Calculated properties

| compound | symmetry | system | theory | remark | result |
|---|---|---|---|---|---|
| bixbyite In2O3 | Ia-3 | F on O's site next to Zn on In's site, charge +1, spin 1/2, on the In site with 6 O at a mean 2.19 Å, about C1 symmetry, nucleus: In with 6 O at 2.12 to 2.26 Å, 3.86 Å from the atom with the most spin | DD-PBE0 on HSE06 geometries | - | NQCC of ¹¹⁵In 157 MHz; local spin population from Voronoi analysis -0.004 electrons |
| reaction Rh(cod)(Cp)* → Rh(cod)* + (Cp)* on Rh(211) precovered with 1.1 (Cp) per nm² | - | 1.78 nm² cell, cod: 1,5-cyclooctadiene | optB88-vdW//rev-vdW-DF2 | the same calculation in rev-vdW-DF2 missed its lab check on clean surfaces' barriers | apparent activation energy relative to the gas-phase reactant -2.31 eV; TS energy shift, covered minus clean surface, gas-referenced 0.58 eV |
| otherwise H-terminated Si0.75Ge0.25(001)-(2×1) | - | reaction Ge2H6(g) → GeH3* + GeH3* (dissociative adsorption) at the two atoms of one dimer (bare Si and bare Si), surface cell area 2.41 nm² | RPBE//r²SCAN+rVV10 | not checked against measurements; one random arrangement of the alloy; other bonds change too; the product isn't quite the equation's | reaction energy with the separated reactants as the zero of energy, to the product -0.58 eV |
| hydroxylated Al2O3(0001) of the α phase, with 15.3 bridging OH groups per nm² | - | reaction O-AlMe(OiPr)* + N2O → O-Al(OMe)(OiPr)* + N2 (oxidant's insertion; following O-H* + AlMe2(OiPr) → O-AlMe(OiPr)* + CH4; the grafted Al is bonded to one O and one OH of the surface), 1.37 nm² surface cell | r²SCAN+rVV10 | not checked against measurements | barrier height ΔE‡ referenced to the adsorbed reactant state 1.42 eV; ΔE‡ relative to separated reactants 1.03 eV; backward activation energy from the adsorbed product complex 4.49 eV; overall kinetic barrier (largest E_later − E_earlier over all pairs of states, counting desorption) 1.42 eV |
| zinc-blende GaP | F-43m | Be on Ga's site, charge -1, Td symmetry, local vibrational mode: the 3rd highest of 3, mostly of atoms other than the defect's Be, 3-fold degenerate, in a phonon gap | DFT (r2SCAN) | its lab check passed, but had no case like this | ν_harm 286 cm-1; vibrational wavenumber in the harmonic approximation using a cell with 64 sites and a single k point 288 cm-1 |
| (0001) face of beta-Si3N4 bearing 6.0 fluorine atoms and 6.0 NH per square nanometer | - | ligand transfer F* + In(CH3)3 → CH3* + InF(CH3)2, which hands CH3 to a top Si atom (originally bonded to 3 N and 1 F), surface unit cell of 1.50 nm² | r²SCAN+rVV10 | - | length of the newly formed C-Si bond in the product 1.86 Å |
| chlorine-covered germanium (110) surface | - | reaction BH3(g) + Cl* → BH2* + HCl(g) (exchange with a surface group; the two bonds swap partners) at a surface Ge atom, surface cell area 1.36 nm² | r²SCAN+rVV10 | not checked against measurements; includes the strain of a crowded layer | adsorption energy before reaction (negative if bound) -0.24 eV; E_rxn (separated products vs. separated reactants) -0.19 eV |
| amorphous oxide of Ga and Zn in the atomic ratio 5:1 | - | O atom (of a hydroxyl; neighbours Ga at 1.87 Å (which has 5 O), Ga at 1.94 Å (5 O); H at 0.994 Å; 0.99 Å from the defect) at interstitial H (charge +1; as a hydroxyl; nearest metals Ga at 2.4 Å, Ga at 2.4 Å, Ga at 2.6 Å, Zn at 2.7 Å and Zn at 3.1 Å) | HSE06 on r²SCAN geometries | such values missed their lab check; a learned potential made the glass | ¹⁷O quadrupolar coupling constant C_Q 6.99 MHz; EFG asymmetry parameter η 0.40 |
| Zr on Ti's site in amorphous Ti35Al15N50 | - | mean over sites | PBEsol on r²SCAN geometries | not checked against measurements; a learned potential made the glass; some hops don't start from their lowest state; only 2 sites gave a value; sites were chosen for an easy hop of the host's atom | vacancy binding energy, E_b, with a neighbouring Ti vacancy (positive if attractive) 0.24 eV; vacancy-hop activation energy relative to Ti self-diffusion (migration barrier difference minus binding energy) -0.46 eV |
| single adatom of Zn on a one-layer-thick MoTe2 sheet | - | - | r²SCAN+rVV10 | - | distance to the closest Te atom at the transition state for the easiest surface hop 3.49 Å; elevation above the unadsorbed surface's outermost atom at the activated state of the easiest hop 2.98 Å; QTAIM (Bader) charge at the saddle point of the lowest-barrier hop 0.03 e; magnitude of the adatom's Hirshfeld magnetic moment (spin only) at the easiest hop's transition state 0.00 Bohr magnetons |
| thermal atomic layer deposition of Ru on Ru(0001) using RuH2(PF3)4, O2 and H2, pulsed in that order | - | doses: 10 Pa for 2 s then 100 Pa for 10 s then 100 Pa for 10 s, with 5 s purges | a mean-field microkinetic model on rev-vdW-DF2 (worse than guessing on published processes) | this model missed its lab check; unlimited, CVD-like growth from an endless supply of gas | net areal density of Ru atoms added per cycle at 200 °C 0.38 atoms/nm²; net areal density of Ru atoms added per cycle at 300 °C 0.57 atoms/nm²; net areal density of Ru atoms added per cycle at 400 °C 0.81 atoms/nm² |
| ordered Mg0.25Zn0.75Se | P-43m | Ag interstitial (Ag(i)), ordered alloy | r²SCAN with HSE06 band edges | a lower state may be missing | max. stable charge state q 1 e; lowest charge state that is stable 0.00 e |
| amorphous indium gallium zinc oxide with an atomic ratio of In:Ga:Zn = 2:1:2 | - | O atom (bonded to 2 In and 1 Ga; 3.43 Å from the defect) at an O vacancy holding one H (charge +1; as H on metal; the missing O was bonded to 2 In and 1 Zn; nearest metals In at 2.1 Å, Zn at 2.5 Å, Zn at 2.6 Å, In at 2.7 Å and Zn at 3.2 Å) | LAK on r²SCAN geometries | such values missed their lab check; a learned potential made the glass | ¹⁷O quadrupolar coupling constant C_Q 4.78 MHz |
| otherwise clean GaAs(110) at ε_∥ = +1.5% | - | reaction H* + H* → H2(g) (recombinative desorption) at two bonded surface atoms (Ga-H and As-H), surface cell area 1.39 nm² | ωB97M-V//r²SCAN+rVV10 | r2SCAN+rVV10 missed its lab check on barriers; a higher saddle may lie on the way | barrier height 1.66 eV; backward barrier from the adsorbed products 1.52 eV |
| regular As-As bond near the Al2O3/As-terminated In0.5Ga0.5As(001) interface | - | 1.2 Å into the In0.5Ga0.5As from interface 2, the lower As-terminated (001) face of In0.5Ga0.5As against Al2O3, total charge 0, reaction: among the atoms of As-As + HF, a step that breaks As-H, As-As and Al-F and forms As-As, As-H, Al-O, Al-F, O-Al and Al-F | r²SCAN+rVV10 | one path at one site in one model; not checked against measurements | reaction energy -0.96 eV |
| zinc-blende Ge0.5Si0.5 | - | W replacing Si (W(Si)), ordered configuration, -1 charge state, spin moment 1 μ_B, carrier scattering excluded | r²SCAN + T-matrix and Boltzmann transport | this method missed its lab check on dopants that give free carriers; leaves out scattering by the defect's spin or reorientation; the real, disordered material conducts heat much less well; the force constants are rough; sensitive to a small gap between the defect's levels | lattice thermal conductivity κ_L (300 K, 1e17 defects/cm³) 126 W/mK; lattice thermal conductivity κ_L (300 K, 1e18 defects/cm³) 113 W/mK; κ_L at 300 K with 1 × 10¹⁹ defects/cm³ 76.5 W/mK; lattice thermal conductivity κ_L (300 K, 1e20 defects/cm³) 33.2 W/mK; lattice thermal conductivity (LTC) with 1 × 10^21 defects/cm^3 at T = 300 K 10.8 W/mK |
| amorphous oxide of In and Ga in the atomic ratio 1:5 | - | O atom (bonded to 3 Ga; 3.48 Å from the defect) (the higher in coupling of 2 such) at an O vacancy (charge +2; the missing O was bonded to 3 Ga; nearest metals Ga at 2.2 Å, Ga at 2.6 Å, Ga at 2.9 Å, Ga at 3.1 Å and Ga at 3.1 Å) | DFT (r2SCAN) | such values missed their lab check; a learned potential made the glass | ¹⁷O quadrupolar coupling constant C_Q 6.44 MHz; EFG asymmetry parameter η 0.53 |
| isolated Mn atom adsorbed on 1L-WS2 at +3% biaxial strain | - | - | HSE06+D3(BJ)//r²SCAN+rVV10 | the same calculation in r2SCAN+rVV10 missed its lab check on metal adatoms; the program warned about an electronic state; may depend on the cell and k-mesh; functionals disagree on its spin | adatom adsorption energy E_ads (gas-phase atom as zero, negative if bound) -0.790 eV |
| GaSb (110) surface, otherwise clean | - | reaction Al(CH3)2* → AlCH3* + CH3* (decomposition of an adsorbed fragment; the group's CH3 moves to a surface Ga atom that is bonded to its site, and its Al atom bonds to a surface Ga atom that is bonded to its site) at two bonded surface atoms (Ga-CH3 and Sb-Al(CH3)2), surface cell area 1.58 nm² | transition-state theory on rev-vdW-DF2//r²SCAN+rVV10 | r2SCAN+rVV10 missed its lab check on barriers; the surface rearranged as it relaxed | decadic logarithm of the kinetic constant in 1/s from the starting configuration of the reaction path at 400 °C 7.3; decadic logarithm of the kinetic constant in 1/s from the starting configuration of the reaction path at 550 °C 8.2; decadic logarithm of the kinetic constant in 1/s from the starting configuration of the reaction path at 700 °C 8.8 |
| ZnF2 bulk | P42/mnm | etch reaction ZnF2(s) + 2 Hacnac(g) → Zn(acnac)2(g) + 2 HF(g) (acnac = 4-iminopent-2-en-2-olate) | rev-vdW-DF2//r²SCAN+rVV10 | only r2SCAN+rVV10 has a lab check's verdict | total reaction energy per atom removed 1.48 eV |
| amorphous indium gallium zinc oxide with an atomic ratio of In:Ga:Zn = 3:1:1 | - | O atom (bonded to 4 In; 3.89 Å from the defect) at an O vacancy (charge +2; the missing O was bonded to 3 In; nearest metals In at 2.2 Å, In at 2.5 Å, In at 3.1 Å, Ga at 3.5 Å and In at 3.5 Å) | DFT (r2SCAN) | not checked against measurements; a learned potential made the glass; without the cell's charged background, about 0.2 eV higher per unit of positive charge; with the core hole its sign may differ | initial-state O 1s core-level shift (CLS) from the mean O binding energy in the defect-free film 0.18 eV; O 1s BE shift (initial state only, same atom, defective minus pristine) -0.11 eV |
| aqueous-phase reaction between SiH2(CH3)2 and H2O forming SiH(OH)(CH3)2 and H2 | - | undissociated species, c = 1 mol/L, pure H2O as implicit solvent only | r²SCAN-D4/SMD//B3LYP-D4 | checked against only a few measurements | free energy of reaction ΔG_r (T = 25 °C) -77.6 kJ mol⁻¹ |
| hydroxylated β-Ga2O3(010), with 5.8 terminal OH and 5.8 bridging OH per nm² | - | C atom (in C5H7O2; bonded to H and 2 C) of reacted acetylacetone (enol) (split into C5H7O2 (on Ga) and H (on O)), coverage 0.73 per nm² | HSE06 ΔSCF on r²SCAN+rVV10 geometries | its lab check passed, but had no case like this; other products may be lower | BE(C 1s) relative to E_vac of the surface prior to adsorption (single-line experimental calibration) 289.48 eV |
| gas-phase ligand exchange TaH3Cp2 + AlH3 → TaH4Cp + AlH2Cp | - | - | ωB97X-D3(BJ) | - | TS entropy at 298 K and 1 bar relative to separated reactants (singlet pathway, step 1 of 2) -148.9 J/(mol K); zero-point vibrational energy (ZPVE) of the transition state relative to the separated reactants for singlet step 1 of 2 10.2 kJ mol⁻¹ |